Calculated properties

compound  symmetry  functional  bulk modulus B_0 [GPa]
TaNb₃SbN₃  Cm  DFT-PBEsol  158